{"formula": "Ir(hexafluoroacetylacetonate)(CO)2 fragment on Ir(100)", "case": "hfac: hexafluoroacetylacetonate", "xc": "detailed balance with unit sticking on r2SCAN+rVV10//rev-vdW-DF2", "remark": "the same calculation in rev-vdW-DF2 missed its lab check on binding energies", "log10 of the rate constant for desorption in s⁻¹ at 200 °C": -26.4, "log10 of the rate constant for desorption in s⁻¹ at 300 °C": -18.6, "log10 of the rate constant for desorption in s⁻¹ at 400 °C": -13.1}
{"formula": "cubic trimolybdenum silicide", "sg": "Pm-3n, no. 223", "case": "sodium substituting for molybdenum (Na_Mo)", "xc": "r²SCAN", "Bader charge on Na [e]": 0.73, "μ(Na) [μB]": 0, "Ω_rel [Å3]": 2.4, "closest Na-Mo contact [angstrom]": 2.46, "closest Na-Si contact [angstrom]": 2.73}
{"formula": "single Nb adatom on a bare wurtzite ZnO (10-10) slab", "case": "unreacted with the surface", "xc": "rev-vdW-DF2", "remark": "the same calculation in r2SCAN+rVV10 missed its lab check; rests on an intact structure that is metastable against reacting with the surface; the program warned about an electronic state", "adatom binding energy Eb, free-atom reference (positive = bound) [eV]": 4.01}
{"formula": "Ga2SeTe2 quintuple layer of α-In2Se3 type (Te-Ga-Se-Ga-Te from the top)", "case": "uniform polarization reversal at fixed lattice", "xc": "DFT-LDA", "remark": "not checked against measurements; the gap closes away from the polar form, so it's sensitive to the k-mesh", "switching barrier [meV per 5-atom cell]": 9.12}
{"formula": "bare AlN (11-20) surface", "case": "reaction GaCl3(g) → GaCl2* + Cl* (dissociative adsorption; GaCl2 goes to the Al atom and Cl to the N atom) at two bonded surface atoms (bare Al and bare N), slab area 1.07 nm² per cell", "xc": "HSE06-D3(BJ)//r2SCAN+rVV10", "remark": "not checked against measurements; other bonds change too", "reaction energy relative to the separated reactants [eV]": -1.28}
{"formula": "HfO2(-111) (monoclinic, fluorinated surface, 18.3 F/nm²)", "case": "ligand transfer F* + SiH4 → H* + SiH3F, which hands H to a top Hf atom (originally bonded to 5 F and 3 O), 1.31 nm^2 surface supercell", "xc": "r2SCAN+rVV10", "remark": "this method missed its lab check on barriers; the product has a lower form; the starting site has a lower form; the surface is metastable, as it has a lower form", "largest cumulative energy rise from any state to a later one on the reaction and desorption pathway [eV]": 1.39}
{"formula": "the aqueous oxidation of the Si-Ge bond of SiH3-GeH3 (a cluster model of SiGe) by H2O2 with HCl", "case": "3 further explicit waters, etchant at 1 mol/L, its parts already together, one-step oxidation", "xc": "LC-ωPBE-D3(BJ)/SMD//B3LYP-D4", "remark": "this method missed its lab check", "ΔG(separated reactants → reactant complex) at 25 °C [kJ mol⁻¹]": 29.2, "Gibbs energy of the transition state relative to the separated reactants (Si-O forms, Ge-O forms, Si-Ge breaks, O-O breaks and 2 H transfers, 25 °C) [kJ mol⁻¹]": 147.6, "relative free energy of the product complex (PC) at 25 °C, with the sum of the isolated reactants set to zero [kJ mol⁻¹]": -408.4}
{"formula": "4H-silicon carbide", "sg": "P63mc, no. 186", "case": "cadmium substituting for silicon (Cd_Si), 4H, hexagonal Si site, charge state -2", "xc": "HSE06 (partly with r2SCAN force constants) + T-matrix", "remark": "not checked against measurements; the defect's scattering is probably a little low; a charged defect's resonance can depend on the cell's size; from a small supercell, whose images affect the defect strongly", "frequency of the lowest phonon-scattering resonance, sharp or broad, determined from scattering phase shifts [THz]": 4.1}